crystal & space group & system & functional & remark & result \\
\hline
SiC & P63mc & cleavage through a sheet of interstitial H in the (0001) plane, 4H polytype, 6.1 H per nm² or 1 per 2 primitive cells of the plane, neutral cell, cut between atomic planes 1.89 Å apart, with Si outermost on one side and C on the other, with H on the relaxed surface after cleaving & r2SCAN & may depend on the slab's thickness; on a k-mesh that may miss the band edges & calculated electronic gap of the slab including its surface bands 0.00 eV \\
H-terminated Si(110) (initially one H per surface Si) with 2.4 H atoms per nm² replaced by F & - & recoil ejection of F from the surface, topmost F, bonded to 1 surface Si atom, initial velocity along the outward normal, 1.25 nm² supercell, T = 0 K & r2SCAN & on a coarse k-mesh that may miss the band edges & calculated Eg (slab, before recoil) 2.08 eV \\